CaTlI3 (P21/m), freestanding sheet, 1-layer slab by vdW-DF-cx => ionization potential 5.82 eV
BeCN2 (100) surface (I-4m2), 11.8-Å-thick slab by HSE06 => electron affinity 1.59 eV